Calculated properties

Calculations on a neutral Br vacancy (site 2 of 2) in Cs4AuBr3 (Cmmm) (32-atom cell, from the pure elements) with SevenNet-0 (machine-learned potential) yield a formation energy E$_{f}$ of 2.4 eV.
With r2SCAN+rVV10, we obtain for WSnS$_{4}$ (Cm) an enthalpy of formation of -0.4 eV/atom.